DFT results

Cu₆Ca₅O₁₂ in P2/c was studied in PBEsol+DMFT at 600 K, where its percentage of magnetic-ion-derived states at the poorer edge of the DMFT gap Eg, reported as 0 if Eg is zero or set by a wide band equals 0.00 %.